Crystal, Symmetry, Case, Functional, Remark, Result
ordered Ta0.5Nb0.5Pd3, P-6m2, +1% (11-20) biaxial strain, PET-MAD-S 1.6 (machine-learned potential), -, strain energy per atom 3.075 meV atom⁻¹; mean in-plane stress σ∥ (positive = tensile) 3.157 GPa
Ti6PdSn, P3, -, r2SCAN+SOC, doubtful: it includes the strain energy of another functional's geometry, E_f -0.36 eV atom⁻¹